First-principles data

Zr2Ru5Si2Sb (P4/mbm, no. 127) / r2SCAN meta-GGA / net magnetic moment: 0.03 μB per atom
hexagonal RbNiF3 (P63/mmc) / r2SCAN+U / net magnetic moment: 0.13 μB per atom [lab value: saturation moment per atom 0.152 μB (6H hexagonal perovskite, 4.2 K)]
Nb4Mo3Cr (P4/mmm, no. 123) / r2SCAN meta-GGA / net magnetic moment: 0.00 μB per atom
Zr3Fe8Ir (R3m, no. 160) / r2SCAN meta-GGA / net magnetic moment: 1.48 μB per atom